Relaxed structures from a DFT study of Hf on Al's site in Al8SbAs7 (F-43m)

They can include metastable forms and reference structures, such as a clean host or a free molecule. Learned potentials proposed many of the starting structures, and made any amorphous part.

A periodic cell (Al31As28HfSb4, charge -2, net moment 1 μB), relaxed in HSE06:
64
Lattice="0 11.485 0 -11.485 0 0 0 0 11.485" pbc="T T T"
As -5.735 0.018 0.006
As -2.856 2.866 0.011
As -11.465 5.748 0.006
As -8.617 8.627 0.011
Al -4.302 1.455 1.43
Al -1.438 4.3 1.436
Al -10.028 7.18 1.429
Al -7.182 10.045 1.436
Al -9.987 1.496 1.488
Al -7.24 4.242 1.479
Al -4.241 7.241 1.49
Al -1.508 9.975 1.492
As -2.861 0.04 2.835
As -5.735 2.87 2.848
As -8.613 5.748 2.848
As -11.443 8.621 2.835
As -0.005 2.869 2.859
As -2.877 5.725 2.855
As -5.758 8.606 2.855
As -8.614 11.478 2.859
Al -7.24 1.494 4.225
Al -9.989 4.243 4.225
Al -1.458 7.23 4.168
Al -4.253 10.025 4.168
Al -1.44 1.435 4.299
Al -4.326 4.288 4.299
Al -7.194 7.157 4.299
Al -10.048 10.043 4.3
As -2.747 8.736 5.576
As -11.483 0 5.746
As -8.625 2.858 5.711
As -2.878 2.86 5.712
As -5.778 5.704 5.723
Sb -0.014 5.732 5.739
As -8.623 8.604 5.712
Sb -5.751 11.468 5.739
Al -10.042 1.441 7.165
Al -4.242 1.497 7.237
Al -1.504 4.19 7.245
Al -7.204 4.278 7.16
Al -9.986 7.24 7.236
Hf -4.216 7.267 7.156
Al -7.293 9.979 7.245
Al -1.438 10.045 7.203
As -8.622 0.034 8.607
As -11.449 2.86 8.607
As -5.75 2.87 8.593
As -8.612 5.733 8.593
As 0 8.607 8.608
As -2.875 11.483 8.608
As -2.802 5.681 8.67
As -5.802 8.681 8.67
Al -7.178 1.442 10.041
Al -1.509 1.51 9.965
Al -4.226 4.199 9.981
Al -10.041 4.304 10.041
Al -7.283 7.256 9.981
Al -9.972 9.974 9.965
Al -1.437 7.173 10.053
Al -4.309 10.046 10.053
As -8.613 2.87 11.463
Sb -5.737 5.745 11.451
As -2.87 8.613 11.466
Sb -0.002 11.48 11.464

A periodic cell (Al31As28HfSb4, charge +1), relaxed in DD-RSH-CAM:
64
Lattice="0 11.485 0 -11.485 0 0 0 0 11.485" pbc="T T T"
As -5.744 0.015 0.006
As -2.862 2.859 0.015
As -11.469 5.739 0.006
As -8.625 8.622 0.015
Al -4.307 1.428 1.433
Al -1.425 4.308 1.427
Al -10.057 7.177 1.433
Al -7.176 10.06 1.427
Al -9.986 1.498 1.489
Al -7.232 4.252 1.481
Al -4.245 7.239 1.485
Al -1.485 9.999 1.488
As -2.86 0.012 2.86
As -5.739 2.863 2.853
As -0.001 2.874 2.865
As -8.621 5.745 2.852
As -2.866 5.74 2.855
As -11.472 8.623 2.86
As -5.744 8.619 2.855
As -8.611 11.483 2.865
Al -7.235 1.493 4.242
Al -9.991 4.249 4.242
Al -1.466 7.223 4.213
Al -4.26 10.019 4.213
Al -1.424 1.431 4.301
Al -4.284 4.274 4.263
Al -7.21 7.2 4.263
Al -10.053 10.06 4.301
As -11.477 0.007 5.731
Sb -5.734 0.007 5.734
As -8.625 2.859 5.737
As -2.867 2.865 5.727
Sb -11.477 5.75 5.734
As -5.811 5.673 5.652
As -8.619 8.616 5.727
As -2.825 8.659 5.705
Al -10.056 1.428 7.169
Al -4.246 1.494 7.23
Al -1.449 4.21 7.204
Al -7.212 4.272 7.183
Hf -4.337 7.147 7.199
Al -9.99 7.238 7.23
Al -7.274 10.034 7.205
Al -1.398 10.086 7.188
As -8.622 0.021 8.614
As -2.863 0.007 8.608
As -11.462 2.862 8.614
As -5.744 2.869 8.606
As -8.615 5.739 8.606
As -11.477 8.621 8.608
As -2.781 5.68 8.679
As -5.803 8.702 8.68
Al -1.486 1.496 9.992
Al -4.258 4.209 10.023
Al -7.275 7.225 10.023
Al -9.987 9.998 9.992
Al -7.174 1.436 10.052
Al -10.048 4.31 10.052
Al -1.385 7.203 10.088
Al -4.281 10.099 10.088
Sb -11.478 0.006 11.481
As -8.609 2.875 11.473
Sb -5.735 5.749 11.476
As -2.864 8.62 11.479

A periodic cell (Al31As28HfSb4, charge -1, net moment 2 μB), relaxed in DD-RSH-CAM:
64
Lattice="0 11.485 0 -11.485 0 0 0 0 11.485" pbc="T T T"
As -5.738 0.021 0.013
As -2.857 2.863 0.019
As -11.463 5.746 0.013
As -8.621 8.627 0.019
Al -4.307 1.446 1.431
Al -1.431 4.309 1.435
Al -10.038 7.177 1.431
Al -7.175 10.053 1.435
Al -9.989 1.494 1.492
Al -7.236 4.248 1.483
Al -4.247 7.237 1.492
Al -1.498 9.986 1.489
As -2.861 0.034 2.843
As -11.45 8.623 2.843
As -5.737 2.866 2.853
As -0.004 2.872 2.868
As -8.618 5.747 2.853
As -2.874 5.73 2.864
As -5.754 8.61 2.864
As -8.612 11.48 2.868
Al -7.233 1.492 4.241
Al -9.992 4.251 4.241
Al -1.453 7.229 4.19
Al -4.255 10.031 4.19
Al -1.434 1.434 4.309
Al -4.326 4.289 4.301
Al -7.195 7.158 4.301
Al -10.05 10.05 4.309
As -2.752 8.732 5.604
As -11.473 0.011 5.744
As -8.62 2.864 5.726
As -2.878 2.861 5.725
As -5.783 5.701 5.707
Sb -0.012 5.734 5.747
As -8.622 8.606 5.725
Sb -5.75 11.471 5.747
Al -10.043 1.441 7.169
Al -4.248 1.49 7.237
Al -1.494 4.202 7.242
Al -7.193 4.291 7.162
Al -9.994 7.236 7.237
Hf -4.238 7.246 7.166
Al -7.282 9.99 7.242
Al -1.413 10.07 7.192
As -8.623 0.029 8.613
As -11.455 2.861 8.613
As -5.748 2.871 8.603
As -8.613 5.736 8.603
As -0.003 8.611 8.615
As -2.873 11.481 8.615
As -2.801 5.676 8.683
As -5.808 8.683 8.683
Al -1.499 1.501 9.982
Al -4.236 4.208 10.003
Al -7.276 7.248 10.003
Al -9.982 9.985 9.982
Al -7.174 1.439 10.051
Al -10.045 4.309 10.051
Al -1.423 7.167 10.072
Al -4.317 10.061 10.072
Sb -11.484 0 11.475
As -8.612 2.871 11.473
Sb -5.739 5.745 11.466
As -2.87 8.614 11.476

A periodic cell (Al31As28HfSb4, net moment 1 μB), relaxed in DD-RSH-CAM:
64
Lattice="0 11.485 0 -11.485 0 0 0 0 11.485" pbc="T T T"
As -5.74 0.014 0.006
As -2.865 2.872 0.004
As -11.463 5.741 0.009
As -8.625 8.623 0.015
Al -4.306 1.44 1.424
Al -1.429 4.314 1.427
Al -10.049 7.176 1.428
Al -7.169 10.052 1.429
Al -9.988 1.495 1.489
Al -7.23 4.254 1.486
Al -4.247 7.236 1.488
Al -1.492 9.992 1.484
As -2.863 0.022 2.849
As -11.458 8.626 2.847
As -5.734 2.867 2.858
As -0.006 2.873 2.862
As -8.625 5.747 2.851
As -2.867 5.742 2.866
As -5.745 8.611 2.868
As -8.607 11.481 2.863
Al -7.23 1.489 4.244
Al -9.996 4.249 4.24
Al -1.448 7.233 4.21
Al -4.248 10.021 4.212
Al -1.43 1.434 4.305
Al -4.302 4.29 4.291
Al -7.202 7.17 4.285
Al -10.048 10.057 4.303
As -11.468 0.016 5.729
As -8.636 2.849 5.728
As -2.87 2.866 5.73
As -5.825 5.656 5.685
Sb -0.001 5.734 5.742
As -8.621 8.614 5.726
As -2.764 8.706 5.657
Sb -5.742 11.477 5.74
Hf -4.318 7.211 7.148
Al -10.055 1.431 7.167
Al -4.249 1.49 7.23
Al -1.471 4.21 7.241
Al -7.216 4.263 7.166
Al -9.994 7.233 7.231
Al -7.28 10.021 7.234
Al -1.387 10.088 7.18
As -8.631 0.031 8.614
As -2.864 0.002 8.609
As -11.453 2.857 8.615
As -5.745 2.869 8.605
As -8.614 5.736 8.606
As -11.48 8.616 8.615
As -2.795 5.703 8.653
As -5.818 8.697 8.691
Al -1.489 1.5 9.988
Al -4.24 4.233 9.991
Al -7.269 7.232 10.02
Al -9.989 9.995 9.99
Al -7.172 1.436 10.051
Al -10.044 4.309 10.054
Al -1.406 7.168 10.074
Al -4.298 10.077 10.075
Sb -11.483 0.004 11.48
As -8.606 2.874 11.477
Sb -5.732 5.744 11.472
As -2.868 8.611 11.472

A periodic cell (Al31As28HfSb4, charge -3), relaxed in DD-RSH-CAM with forces of up to 0.10 eV/Å left:
64
Lattice="0 11.485 0 -11.485 0 0 0 0 11.485" pbc="T T T"
As -5.736 0.002 0.009
As -2.856 2.861 0.019
As -11.483 5.747 0.008
As -8.623 8.627 0.019
Al -4.316 1.447 1.42
Al -1.449 4.293 1.439
Al -10.039 7.167 1.419
Al -7.19 10.034 1.438
Al -9.992 1.491 1.494
Al -7.245 4.24 1.458
Al -4.245 7.238 1.498
Al -1.515 9.97 1.492
As -2.872 0.035 2.838
As -5.734 2.883 2.835
As -8.601 5.752 2.835
As -11.448 8.613 2.836
As -0.015 2.862 2.867
As -2.9 5.702 2.865
As -5.781 8.583 2.864
As -8.621 11.469 2.867
Al -7.242 1.504 4.214
Al -9.981 4.243 4.213
Al -1.472 7.207 4.161
Al -4.279 10.01 4.162
Al -1.451 1.422 4.315
Al -4.356 4.288 4.348
Al -7.194 7.128 4.348
Al -10.061 10.032 4.315
As -2.716 8.767 5.546
As -8.634 2.851 5.702
As -2.882 2.856 5.717
Sb -0.003 5.732 5.737
As -8.626 8.601 5.717
Sb -5.753 11.482 5.737
As -5.76 5.723 5.788
As -0.012 11.471 5.756
Al -7.216 4.266 7.147
Hf -4.167 7.319 7.141
Al -10.054 1.432 7.154
Al -4.242 1.498 7.245
Al -1.509 4.184 7.226
Al -9.985 7.241 7.244
Al -7.301 9.977 7.226
Al -1.449 10.034 7.224
As -8.62 0.036 8.604
As -11.449 2.866 8.604
As -5.763 2.862 8.594
As -8.62 5.72 8.594
As -2.816 5.665 8.643
As -0.008 8.595 8.624
As -5.819 8.672 8.643
As -2.888 11.476 8.624
Al -1.518 1.514 9.963
Al -4.228 4.182 9.977
Al -7.301 7.256 9.975
Al -9.97 9.964 9.964
Al -7.184 1.431 10.059
Al -10.052 4.3 10.059
Al -1.466 7.16 10.059
Al -4.323 10.019 10.061
Sb -5.731 5.754 11.438
As -8.62 2.864 11.467
As -2.872 8.611 11.477
Sb -0.005 11.478 11.458

A periodic cell (Al31As28HfSb4, charge -3, net moment 2 μB), relaxed in DD-RSH-CAM:
64
Lattice="0 11.485 0 -11.485 0 0 0 0 11.485" pbc="T T T"
As -5.748 0.009 0.006
As -2.861 2.854 0.013
As -11.475 5.736 0.005
As -8.63 8.623 0.013
Al -4.31 1.444 1.429
Al -1.445 4.287 1.441
Al -10.04 7.174 1.429
Al -7.197 10.039 1.441
Al -9.996 1.487 1.494
Al -7.245 4.239 1.485
Al -4.249 7.235 1.492
Al -1.516 9.968 1.505
As -2.876 0.035 2.839
As -5.737 2.863 2.85
As -8.621 5.747 2.85
As -11.449 8.608 2.839
As -0.012 2.859 2.868
As -2.887 5.712 2.852
As -5.772 8.597 2.852
As -8.625 11.472 2.868
Al -7.25 1.494 4.23
Al -9.989 4.233 4.23
Al -1.463 7.202 4.166
Al -4.282 10.02 4.166
Al -1.449 1.422 4.31
Al -4.337 4.291 4.314
Al -7.193 7.147 4.314
Al -10.061 10.035 4.31
As -2.702 8.781 5.521
As -8.625 2.859 5.727
As -2.875 2.865 5.723
As -5.78 5.703 5.724
Sb -0.013 5.725 5.74
As -8.618 8.609 5.723
Sb -5.758 11.471 5.74
As -0.006 11.478 5.754
Hf -4.176 7.308 7.073
Al -10.051 1.433 7.167
Al -4.248 1.494 7.241
Al -7.193 4.291 7.173
Al -9.99 7.236 7.241
Al -1.446 10.038 7.221
Al -1.515 4.217 7.266
Al -7.268 9.97 7.266
As -8.628 0.027 8.604
As -11.457 2.857 8.603
As -5.752 2.867 8.599
As -8.617 5.731 8.599
As -0.011 8.593 8.616
As -2.89 11.473 8.616
As -2.853 5.697 8.66
As -5.787 8.631 8.659
Al -7.185 1.432 10.04
Al -1.516 1.501 9.965
Al -4.231 4.207 9.982
Al -10.051 4.299 10.04
Al -1.457 7.149 10.049
Al -7.277 7.253 9.982
Al -9.982 9.967 9.965
Al -4.334 10.027 10.049
As -8.62 2.864 11.465
Sb -5.744 5.74 11.454
As -2.874 8.61 11.467
Sb -0.012 11.472 11.465

A periodic cell (Al31As28HfSb4, charge -2, net moment 1 μB), relaxed in DD-RSH-CAM with forces of up to 0.12 eV/Å left:
64
Lattice="0 11.485 0 -11.485 0 0 0 0 11.485" pbc="T T T"
As -5.732 0.02 0.005
As -2.857 2.863 0.015
As -11.463 5.751 0.006
As -8.619 8.625 0.014
Al -4.305 1.454 1.433
Al -1.437 4.302 1.433
Al -10.028 7.178 1.433
Al -7.181 10.046 1.433
Al -9.982 1.5 1.495
Al -7.246 4.237 1.482
Al -4.236 7.247 1.494
Al -1.512 9.971 1.497
As -2.862 0.041 2.837
As -11.442 8.621 2.837
As -5.732 2.875 2.85
As -0.009 2.869 2.858
As -2.877 5.722 2.853
As -8.608 5.751 2.85
As -5.761 8.606 2.853
As -8.613 11.474 2.859
Al -7.243 1.498 4.219
Al -9.985 4.24 4.219
Al -1.462 7.231 4.165
Al -4.252 10.021 4.164
Al -1.439 1.435 4.301
Al -4.325 4.29 4.301
Al -7.192 7.158 4.301
Al -10.048 10.043 4.3
As -2.74 8.743 5.576
As -11.483 -0.001 5.743
As -8.626 2.857 5.71
As -2.879 2.86 5.709
As -5.787 5.695 5.724
Sb -0.012 5.731 5.742
As -8.623 8.604 5.709
Sb -5.752 11.47 5.741
Hf -4.219 7.264 7.14
Al -10.043 1.44 7.16
Al -4.237 1.5 7.241
Al -1.508 4.185 7.247
Al -7.209 4.273 7.163
Al -9.983 7.246 7.241
Al -7.297 9.975 7.247
Al -1.433 10.05 7.204
As -8.621 0.039 8.604
As -11.443 2.862 8.604
As -5.749 2.869 8.593
As -8.614 5.733 8.593
As -0.002 8.607 8.612
As -2.876 11.481 8.612
As -2.804 5.683 8.668
As -5.8 8.679 8.669
Al -7.177 1.442 10.042
Al -1.511 1.517 9.96
Al -4.223 4.195 9.98
Al -10.041 4.306 10.042
Al -7.288 7.259 9.979
Al -9.966 9.971 9.96
Al -1.437 7.17 10.055
Al -4.312 10.046 10.056
As -8.615 2.868 11.46
Sb -5.736 5.747 11.453
As -2.869 8.613 11.463
Sb -0.002 11.48 11.461
